1. gamma-nitrogen, pressure: 4 GPa: MVS directionally averaged hole effective mass (harmonic mean) 3.097 mₑ
2. ordered Mg0.125Zn0.875O in P3m1: GGA-PBEsol directionally averaged hole effective mass (harmonic mean) 0.534 mₑ
3. TlInB2O6 in R-3, -2% biaxial strain parallel to (11-20): r²SCAN directionally averaged hole effective mass (harmonic mean) 1.336 mₑ, strain energy Es 7.151 meV atom⁻¹, average in-plane stress (tensile positive) -4.991 GPa
4. MgV2S4 in Pnnm, fixed MgNb2S4 cell: r²SCAN (remark: doubtful: the gap is so narrow that the bands may be inverted) directionally averaged hole effective mass (harmonic mean) 0.993 mₑ
5. potassium pentaselenide in C2/m, pressure: 1 GPa: LDA directionally averaged hole effective mass (harmonic mean) 0.426 mₑ
6. Ga2B2P3Sb in R3m, +1.5% biaxial strain parallel to (0001): TASK directionally averaged hole effective mass (harmonic mean) 0.213 mₑ
7. C2H4N4 in Cc: rVV10 (remark: doubtful) directionally averaged hole effective mass (harmonic mean) 5.241 mₑ
8. Zr2TiS6 in P-31m: r²SCAN directionally averaged hole effective mass (harmonic mean) 0.698 mₑ